DFT-PBEsol run on Mn6CN2 in #162 finished: lattice parameter a = 4.722 Å, c lattice constant = 4.341 Å, crystal density = 7.322 g/cm^3, average nearest-neighbor distance = 1.911 Å, minimum atomic pair distance r_min = 1.909 Å
DFT-r2SCAN run on In4Ga3As6Sb in #160 finished: lattice parameter a = 4.237 Å, c lattice constant = 72.77 Å
DFT-PBEsol run on Co3PdNi4 intermetallic in #6, Fe_Co center (next to 6 Co, 5 Ni and 1 Pd), 1 in 12 finished: lattice parameter a = 4.314 Å, unit-cell parameter b = 2.515 Å, c lattice constant = 8.145 Å, average of the 12 shortest interatomic distances from the doping site = 2.508 Å, per-atom volume change ΔV/V0 = 0.220 %
DFT-r2SCAN run on Pd5Sn intermetallic in #155 finished: lattice parameter a = 4.837 Å, c lattice constant = 13.89 Å, crystal density = 11.53 g/cm^3, average nearest-neighbor distance = 2.789 Å, minimum atomic pair distance r_min = 2.786 Å
DFT-r2SCAN run on MnMo5Ru2C4N4 in #156, close pair finished: lattice parameter a = 5.738 Å, c lattice constant = 11.08 Å, shortest Mn···Mn pair distance d_min = 2.649 Å
DFT-r2SCAN run on tantalum niobium nitride (Ta3Nb4N7) in #38, Hf_Nb center (site 4 of 4), 12.5% Hf finished: lattice parameter a = 2.880 Å, unit-cell parameter b = 2.953 Å, c lattice constant = 35.85 Å, average of the 6 shortest interatomic distances from the doping site = 2.258 Å, per-atom volume change ΔV/V0 = 0.612 %
DFT-PBEsol run on lanthanum lutetium scandium oxide (La4LuScO9) in #8 finished: lattice parameter a = 18.70 Å, unit-cell parameter b = 3.913 Å, c lattice constant = 6.419 Å
DFT-r2SCAN run on Zr3Ir2NiZnAl2 in #8, Ta_Zr center (site 1 of 2), 1 in 9 finished: lattice parameter a = 7.160 Å, unit-cell parameter b = 12.23 Å, c lattice constant = 3.397 Å, average of the 11 shortest interatomic distances from the doping site = 2.859 Å, per-atom volume change ΔV/V0 = -1.063 %
DFT-r2SCAN run on NbMoCo8Al2 intermetallic in #156 finished: lattice parameter a = 4.732 Å, c lattice constant = 7.636 Å
DFT-r2SCAN run on lead titanium oxide (PbTi3O7) in #11, substitutional vanadium on the titanium site (site 3 of 3), 1 in 12 finished: lattice parameter a = 6.597 Å, unit-cell parameter b = 3.806 Å, c lattice constant = 10.76 Å, average of the 6 shortest interatomic distances from the doping site = 1.983 Å, per-atom volume change ΔV/V0 = -0.155 %
r2SCAN+D3(BJ) run on HfPt2Se3Te3 in Cm finished: lattice parameter a = 19.31 Å, unit-cell parameter b = 3.857 Å, c lattice constant = 6.135 Å
DFT-r2SCAN run on SrLaY2Co intermetallic in #10, Sc_La center, 1 in 6 finished: lattice parameter a = 5.279 Å, unit-cell parameter b = 5.528 Å, c lattice constant = 5.532 Å, average of the 2 shortest interatomic distances from the doping site = 2.587 Å, per-atom volume change ΔV/V0 = -1.988 %
DFT-r2SCAN run on sodium gold sulfide (NaAuS) in #194 finished: lattice parameter a = 4.234 Å, c lattice constant = 7.974 Å
DFT-r2SCAN run on Ba2Zn2SiSn in #187 finished: lattice parameter a = 4.525 Å, c lattice constant = 9.948 Å, crystal density = 5.197 g/cm^3, average nearest-neighbor distance = 2.919 Å, minimum atomic pair distance r_min = 2.613 Å
DFT-r2SCAN run on Ga8P3As2Sb3 in #156, Ge_Ga center (next to 1 P and 3 Sb), 1 in 24 finished: lattice parameter a = 4.072 Å, c lattice constant = 26.85 Å, average of the 4 shortest interatomic distances from the doping site = 2.546 Å, per-atom volume change ΔV/V0 = 0.426 %
DFT-r2SCAN run on Cu3Au-type Ni3Sn, Lu_Sn center, 1 in 8 finished: lattice parameter a = 3.697 Å, average of the 12 shortest interatomic distances from the doping site = 2.651 Å, per-atom volume change ΔV/V0 = 0.731 %
DFT-r2SCAN run on Ge7Si in Pm finished: lattice parameter a = 6.561 Å, unit-cell parameter b = 3.976 Å, c lattice constant = 6.873 Å
DFT-r2SCAN run on TiTa3Mo4 intermetallic in #123 finished: lattice parameter a = 4.534 Å, c lattice constant = 6.389 Å
DFT-r2SCAN run on Pb6STe5 in #2 finished: lattice parameter a = 4.557 Å, unit-cell parameter b = 7.887 Å, c lattice constant = 12.04 Å
DFT-r2SCAN run on iridium copper oxide (IrCu2O5) in #15, S_O center (2-fold site), 1 in 30 finished: lattice parameter a = 9.664 Å, unit-cell parameter b = 5.372 Å, c lattice constant = 7.116 Å, average of the 2 shortest interatomic distances from the doping site = 2.191 Å, per-atom volume change ΔV/V0 = 2.222 %
DFT-r2SCAN run on Cu3AsSe4 in I-42m, N substituting for Se, 1 in 16 finished: lattice parameter a = 5.491 Å, c lattice constant = 10.89 Å, average of the 4 shortest interatomic distances from the doping site = 1.918 Å, per-atom volume change ΔV/V0 = -4.092 %
DFT-PBEsol run on Ir5Co9 intermetallic in #156, Ni_Ir center (site 5 of 5), 20% Ni finished: lattice parameter a = 2.596 Å, c lattice constant = 28.18 Å, average of the 12 shortest interatomic distances from the doping site = 2.522 Å, per-atom volume change ΔV/V0 = -2.115 %
DFT-r2SCAN run on Pd3Al intermetallic in #140, Sn_Al center, 1 in 8 finished: lattice parameter a = 5.397 Å, c lattice constant = 8.108 Å, average of the 8 shortest interatomic distances from the doping site = 2.685 Å, per-atom volume change ΔV/V0 = 1.425 %
DFT-r2SCAN run on Rh3Pt intermetallic in #221, Au_Rh center, 1 in 24 finished: lattice parameter a = 3.846 Å, average of the 12 shortest interatomic distances from the doping site = 2.761 Å, per-atom volume change ΔV/V0 = 0.831 %